Simulation summary

Calculations on N substituting for S in PdSeS (space group P212121) (25% N) with DFT-PBEsol yield a theoretical gap between filled and empty levels of 0.000 eV.